First-principles data

CaLa2Te3 (P-3m1) (strained +3.6% in shear between [0001] and [1-100]) was studied in HSE, where its D(E) averaged from about 0.2 eV below to about 0.2 eV above E_F equals 0.324 states/eV per atom, its energy relative to the unstrained structure equals 5.681 meV/atom and its shear stress component equals 1.536 GPa.
Within PET-OMat-S (machine-learned potential), Ti2ZrVGe2 (P-4m2) (-1.5% biaxial strain in the (001) plane) is found to have a lowest Γ-point phonon frequency excluding acoustic modes (imaginary reported as negative) of 108.5 cm-1.
KAlS2 (I-4m2) was studied in MACE-MPA-0 (machine-learned potential), where its C44 equals 17.28 GPa, its isotropic Poisson ratio (VRH) equals 0.279, its polycrystalline longitudinal elastic wave velocity v_l equals 5.387 km s⁻¹, its polycrystalline transverse sound velocity equals 2.983 km s⁻¹ and its Debye temperature Θ_D from the average sound velocity equals 348.0 K.
MoAu5 (P2/m) was studied in MACE-MPA-0 (machine-learned potential), where its cell volume per atom equals 17.7 A^3/atom.
Within HSE, AgY2 (P4/mmm) is found to have a D(E) averaged from about 0.2 eV below to about 0.2 eV above E_F of 0.866 states/eV per atom.
Within rVV10, Ge3S5Se (Cm) (remark: doubtful: the gap is so narrow that the bands may be crossed or inverted) is found to have a theoretical band gap E_g of 0.10 eV.
Within HSE, MnHfF6 (Fm-3m) is found to have a lowest Γ-point phonon frequency excluding acoustic modes (imaginary reported as negative) of 26.93 cm-1.
Within PET-OMat-S (machine-learned potential), BaSrAgBi (F-43m) (at 4 GPa) (remark: without LO-TO splitting) is found to have a highest Γ-point phonon frequency of 107 cm-1.